| Compound | Symmetry | Case | Method | Remark | Result |
|---|---|---|---|---|---|
| BaZn2 | Imma | (110) surface, film thickness 10.5 Å | HISS | - | DOS within ~0.2 eV of E_F 0.487 states/eV per atom |
| Hf2Sb | I4/mmm | (001) surface, film thickness 4.7 Å | DFT (r2SCAN) | - | DOS within ~0.2 eV of E_F 1.033 states/eV per atom |
| NiCuIn4 | - | thin film exposing the (101) face, ≈7-Å-thick layer, film plane {111} in the underlying cubic frame, outermost In exchanged for Al | DFT (r2SCAN) | - | DOS within ~0.2 eV of E_F 0.308 states/eV per atom |
| CoAu8 | I4/mmm | - | r2SCAN+rVV10 | not the ground state; doubtful: the run may have ended in a false, metastable or unconverged electronic or spin state | DOS within ~0.2 eV of E_F 0.490 states/eV per atom; degree of spin polarisation around E_F -47.64 %; largest atomic spin magnetic moment 2.267 Bohr magnetons |
| TaWN | P4/nmm | - | HSE12s | - | DOS within ~0.2 eV of E_F 0.226 states/eV per atom |
| SrCa2Pd2 | P4/mbm | (100) surface, film thickness 7.9 Å | WC | doubtful | DOS within ~0.2 eV of E_F 0.354 states/eV per atom |
| V2Ru | P-3m1 | - | r2SCAN+D3(BJ) | - | DOS within ~0.2 eV of E_F 0.696 states/eV per atom; average band velocity magnitude at E_F 4.448 10⁵ m/s |
| Sc5Co2 | C2/c | (001) surface, film thickness 12.6 Å | r2SCAN+rVV10 | - | DOS within ~0.2 eV of E_F 1.004 states/eV per atom |
| Mg3NiIn3Ge2 | P-62m | (10-10) surface, 12.5 Å film | DFT-PBEsol | - | DOS within ~0.2 eV of E_F 0.351 states/eV per atom |
| PtCu | I41/amd | (001) surface, film thickness 20.9 Å | TM | - | DOS within ~0.2 eV of E_F 0.993 states/eV per atom |
| ZrAuCu | P-6m2 | (11-20) surface, film thickness 11.2 Å | DFT-PBEsol | - | DOS within ~0.2 eV of E_F 0.923 states/eV per atom |
| Mg2In3 | R-3m | (0001) surface, film thickness 12.2 Å | DFT (r2SCAN) | - | DOS within ~0.2 eV of E_F 0.515 states/eV per atom |
| In5Ge | Cmmm | (010) surface, film thickness 8.2 Å | BEEF-vdW | - | DOS within ~0.2 eV of E_F 0.486 states/eV per atom |
| Ba4PtP | - | thin film exposing the (001) face, thickness ≈ 10 Å, indices referred to the ordered cell, Au substituted for the outermost Pt | hybrid DFT (HSE06) | - | DOS within ~0.2 eV of E_F 0.791 states/eV per atom |
| MgZnGa | C2/m | (110) surface, film thickness 11.1 Å | r2SCAN+SOC | doubtful | DOS within ~0.2 eV of E_F 0.305 states/eV per atom |
| YZr2N3 | P-3m1 | (11-20) surface, film thickness 9.8 Å | hybrid DFT (HSE06) | - | DOS within ~0.2 eV of E_F 0.225 states/eV per atom |